Computed values

DFT-r2SCAN predicts that a single N atom inserted into amorphous W$_{36}$Si$_{14}$N$_{50}$ (mean of the values at each cell's most stable position) (remark: a learned potential made the glass) has a N–host nearest-neighbor distance of 1.72 angstrom and a coordination of N of 3.7.